Crystal & System & Functional & Remark & Initial-state O 1s core-level binding energy shift relative to the O average in the defect-free film [eV] & Initial-state oxygen 1s core-electron binding energy minus that of the same atom without the defect [eV] \\
\hline
low-density amorphous InGaZnO$_{4}$ (5.24 g/cm³) & O atom (bonded to 1 In, 1 Ga and 1 Zn; to 1 In, 1 Ga and 2 Zn without the defect; 2.72 Å from the defect) at an O vacancy (charge 0; the missing O was bonded to 2 In and 1 Zn; nearest metals In at 1.6 Å, In at 1.7 Å, Zn at 2.2 Å, Ga at 3.2 Å and Zn at 3.3 Å) & r²SCAN & not checked against measurements; a learned potential made the glass; with the core hole its sign may differ & -0.37 & 0.08 \\
amorphous 4:2:3 indium-gallium-zinc oxide & O atom (bonded to 2 In and 1 Ga; 3.96 Å from the defect) at interstitial H (charge -1; as H on metal; nearest metals In at 1.9 Å, In at 1.9 Å, Ga at 2.8 Å, Ga at 2.9 Å and In at 3.2 Å) & r²SCAN & not checked against measurements; a learned potential made the glass; usually not the lowest form at this charge; without the cell's charged background, about 0.2 eV higher per unit of positive charge; with the core hole its sign may differ & -0.03 & 0.06 \\